First-principles data

GGA-PBEsol run on BSi2P in I-42d, No. 122 finished: cell volume per atom = 15.1 Å3/atom
HSE run on zircon VGdO4, P on the O site (P_O), 1 out of 24 finished: calculated energy gap between occupied and unoccupied states = 1.493 eV, net magnetic moment of the simulation cell (spin only) = 43 μB, highest spin magnetic moment among all atomic sites = 6.953 μB
GGA-PBEsol run on (110)-oriented GaPd4Y5 surface in P4/mmm, No. 123, 7.4 Å thin film finished: surface energy γ = 1.20 J m⁻²
r²SCAN run on (001)-oriented InLiSi2O6 surface in C2/c, No. 15, 7.6 Å thin film finished: avg. NN distance rNN = 1.682 Å, film thickness measured between the outermost atomic centers = 7.143 Å, minimum distance between any two atoms = 1.548 Å
r²SCAN run on Ga4IrCo3 in Pmmm, No. 47 finished: longitudinal sound velocity vl (polycrystalline) = 5.241 km s⁻¹, polycrystalline transverse sound velocity = 2.711 km s⁻¹, elastic Debye temperature θD = 391.2 K
GGA-PBEsol run on Co4Nb4Si3Ge in P-43m, No. 215 (remark: doubtful) finished: εs = 33.6
r²SCAN run on NiNa2O3 in C2/m, No. 12 finished: cell volume per atom = 10.0 Å3/atom
HSE run on Hf3O in P6322, (11-20) surface, 5.5 Å film finished: calculated band gap Eg = 0.00 eV